Within HSE06, the (110) surface plane of Hf2RhZn [P4/mmm] (7.0 Å thick film) is found to have a work function φ of 4.21 eV.